Calculations on LaNiCuGa intermetallic (#160) with MACE-MPA-0 (machine-learned potential) yield a bulk elastic modulus of 73 GPa.